DFT results

Within r2SCAN meta-GGA, corundum-type Mg4Ta2O9 (P-3c1) is found to have an average phonon frequency of the Mg atoms of 322 cm⁻¹, an average phonon frequency of the Ta atoms of 184 cm⁻¹ and an average phonon frequency of the O atoms of 468 cm⁻¹.
Within r2SCAN meta-GGA, Sr3CdIrO6 (R-3c) is found to have an average phonon wavenumber of 271 cm⁻¹, a Debye temperature ΘD based on the mean phonon frequency ⟨ω⟩ of 520 K, a largest phonon DOS gap of 25 cm⁻¹, a vibrational energy at 0 K of 50.4 meV/atom and an isochoric specific heat capacity (298 K) of 0.350 J/(g K).
Within r2SCAN+rVV10, Sn2Zn2SbAs3 (C2) is found to have an average phonon frequency of the Zn atoms of 146 cm⁻¹, an average phonon frequency of the Sn atoms of 134 cm⁻¹, an average phonon frequency of the Sb atoms of 129 cm⁻¹ and an average phonon frequency of the As atoms of 171 cm⁻¹.
Within r2SCAN meta-GGA, RhPTe (Pbca) is found to have an average phonon frequency of the Rh atoms of 190 cm⁻¹, an average phonon frequency of the P atoms of 328 cm⁻¹ and an average phonon frequency of the Te atoms of 151 cm⁻¹.
Within r2SCAN+rVV10, NbN2F5 (Imm2) is found to have an average phonon frequency of the Nb atoms of 260 cm⁻¹, an average phonon frequency of the N atoms of 494 cm⁻¹ and an average phonon frequency of the F atoms of 308 cm⁻¹.
Fe2SiO4 (R-3) was studied in r2SCAN+U, where its average phonon frequency of the Fe atoms equals 207 cm⁻¹, its average phonon frequency of the Si atoms equals 562 cm⁻¹ and its average phonon frequency of the O atoms equals 475 cm⁻¹.
Within r2SCAN meta-GGA, RuIr3O8 (Immm) is found to have an average phonon frequency of the Ru atoms of 272 cm⁻¹, an average phonon frequency of the Ir atoms of 211 cm⁻¹ and an average phonon frequency of the O atoms of 543 cm⁻¹.
Sn2TiO4 (P4_2/mbc) was studied in r2SCAN meta-GGA, where its average phonon frequency of the Ti atoms equals 284 cm⁻¹, its average phonon frequency of the Sn atoms equals 129 cm⁻¹ and its average phonon frequency of the O atoms equals 400 cm⁻¹.
Ir3Ge7 (Im-3m) was studied in r2SCAN meta-GGA, where its average phonon frequency of the Ir atoms equals 143 cm⁻¹ and its average phonon frequency of the Ge atoms equals 180 cm⁻¹.
GaCa3P3 (Cmce) was studied in r2SCAN meta-GGA, where its average phonon frequency of the Ca atoms equals 165 cm⁻¹, its average phonon frequency of the Ga atoms equals 178 cm⁻¹ and its average phonon frequency of the P atoms equals 231 cm⁻¹.
Within r2SCAN meta-GGA, InGeIrO6 (P-31c) is found to have an average phonon wavenumber of 386 cm⁻¹, a Debye temperature ΘD based on the mean phonon frequency ⟨ω⟩ of 740 K, a largest phonon DOS gap of 47 cm⁻¹, a vibrational energy at 0 K of 71.8 meV/atom and an isochoric specific heat capacity (298 K) of 0.347 J/(g K).
BiAgO2 (P2_1/m) was studied in r2SCAN+rVV10, where its average phonon frequency of the Ag atoms equals 109 cm⁻¹, its average phonon frequency of the Bi atoms equals 109 cm⁻¹ and its average phonon frequency of the O atoms equals 376 cm⁻¹.
Within r2SCAN meta-GGA, Zn3MgF8 (Cm) is found to have an average phonon frequency of the Mg atoms of 344 cm⁻¹, an average phonon frequency of the Zn atoms of 191 cm⁻¹ and an average phonon frequency of the F atoms of 283 cm⁻¹.
VZnO3 (P-1) was studied in r2SCAN+U, where its average phonon frequency of the Zn atoms equals 172 cm⁻¹, its average phonon frequency of the V atoms equals 324 cm⁻¹ and its average phonon frequency of the O atoms equals 453 cm⁻¹.
MnZnSr2O2S2 (P3m1) was studied in r2SCAN meta-GGA, where its average phonon frequency of the Sr atoms equals 135 cm⁻¹, its average phonon frequency of the Zn atoms equals 149 cm⁻¹, its average phonon frequency of the Mn atoms equals 177 cm⁻¹, its average phonon frequency of the O atoms equals 386 cm⁻¹ and its average phonon frequency of the S atoms equals 225 cm⁻¹.
Within r2SCAN meta-GGA, CsBC3BrF9 (P2_13) is found to have an average phonon frequency of the Cs atoms of 51 cm⁻¹, an average phonon frequency of the B atoms of 843 cm⁻¹, an average phonon frequency of the C atoms of 922 cm⁻¹, an average phonon frequency of the Br atoms of 116 cm⁻¹ and an average phonon frequency of the F atoms of 361 cm⁻¹.
V2Ca2SrO8 (R-3) was studied in r2SCAN meta-GGA, where its average phonon frequency of the Sr atoms equals 109 cm⁻¹, its average phonon frequency of the Ca atoms equals 202 cm⁻¹, its average phonon frequency of the V atoms equals 425 cm⁻¹ and its average phonon frequency of the O atoms equals 422 cm⁻¹.
WAl2O6 (P4_2/mnm) was studied in r2SCAN meta-GGA, where its average phonon frequency of the Al atoms equals 398 cm⁻¹, its average phonon frequency of the W atoms equals 196 cm⁻¹ and its average phonon frequency of the O atoms equals 511 cm⁻¹.
Within r2SCAN meta-GGA, AgGaGeS4 (I-4) is found to have an average phonon frequency of the Ag atoms of 72 cm⁻¹, an average phonon frequency of the Ga atoms of 179 cm⁻¹, an average phonon frequency of the Ge atoms of 207 cm⁻¹ and an average phonon frequency of the S atoms of 258 cm⁻¹.
V2O3 (P-1) was studied in r2SCAN+U, where its average phonon frequency of the V atoms equals 284 cm⁻¹ and its average phonon frequency of the O atoms equals 451 cm⁻¹.
Within r2SCAN meta-GGA, Ga3CuAs2Se2 (P-4m2) is found to have an average phonon frequency of the Cu atoms of 120 cm⁻¹, an average phonon frequency of the Ga atoms of 174 cm⁻¹, an average phonon frequency of the As atoms of 189 cm⁻¹ and an average phonon frequency of the Se atoms of 161 cm⁻¹.
SrMoO4 (Cmcm) was studied in r2SCAN meta-GGA, where its average phonon frequency of the Sr atoms equals 131 cm⁻¹, its average phonon frequency of the Mo atoms equals 294 cm⁻¹ and its average phonon frequency of the O atoms equals 422 cm⁻¹.
MnAuO3 (P21/m) was studied in r2SCAN+U, where its average phonon frequency of the Mn atoms equals 275 cm⁻¹, its average phonon frequency of the Au atoms equals 160 cm⁻¹ and its average phonon frequency of the O atoms equals 475 cm⁻¹.
Within r2SCAN meta-GGA, Co7Mo6 mu phase is found to have an average phonon frequency of the Mo atoms of 154 cm⁻¹ and an average phonon frequency of the Co atoms of 214 cm⁻¹.
α-quartz BeF2 (P3121) was studied in r2SCAN meta-GGA, where its average phonon frequency of the Be atoms equals 711 cm⁻¹ and its average phonon frequency of the F atoms equals 340 cm⁻¹.
Within r2SCAN meta-GGA, AgRhSnS4 (Imma) is found to have an average phonon frequency of the Ag atoms of 84 cm⁻¹, an average phonon frequency of the Rh atoms of 196 cm⁻¹, an average phonon frequency of the Sn atoms of 141 cm⁻¹ and an average phonon frequency of the S atoms of 279 cm⁻¹.
Within r2SCAN meta-GGA, alpha-gallium fluoride is found to have an average phonon frequency of the Ga atoms of 261 cm⁻¹ and an average phonon frequency of the F atoms of 334 cm⁻¹.
lead cyanamide (Pnma) was studied in r2SCAN+rVV10, where its average phonon frequency of the Pb atoms equals 74 cm⁻¹, its average phonon frequency of the C atoms equals 830 cm⁻¹ and its average phonon frequency of the N atoms equals 526 cm⁻¹.
AgCu7 (P4/mmm) was studied in r2SCAN meta-GGA, where its average phonon frequency of the Cu atoms equals 162 cm⁻¹ and its average phonon frequency of the Ag atoms equals 139 cm⁻¹.
Within r2SCAN+rVV10, Ba3As2O (Pbam) is found to have an average phonon frequency of the Ba atoms of 88 cm⁻¹, an average phonon frequency of the As atoms of 122 cm⁻¹ and an average phonon frequency of the O atoms of 264 cm⁻¹.
Within r2SCAN meta-GGA, La2MgRhO6 (P21/c) is found to have an average phonon frequency of the La atoms of 122 cm⁻¹, an average phonon frequency of the Mg atoms of 346 cm⁻¹, an average phonon frequency of the Rh atoms of 264 cm⁻¹ and an average phonon frequency of the O atoms of 391 cm⁻¹.
Within r2SCAN+rVV10, InSbS3 (Pnma) is found to have an average phonon frequency of the In atoms of 119 cm⁻¹, an average phonon frequency of the Sb atoms of 103 cm⁻¹ and an average phonon frequency of the S atoms of 232 cm⁻¹.